Computed values

According to DFT (PBEsol), the Nb-Os-Sn compound Nb2Os3Sn2 [R3m] has an E_form of -0.08 eV per atom.
According to DFT (PBEsol), ordered HfZr0.5Ti0.5N [Amm2] has an E_form of -1.36 eV per atom.
According to DFT-LDA, Ta4ZrVN6 (tantalum zirconium vanadium nitride) [P-6] has an E_form of -1.60 eV per atom.
At the SevenNet-0 (machine-learned potential) level, ZrRu2Zn [P4/mmm] shows an E_form of -0.28 eV per atom.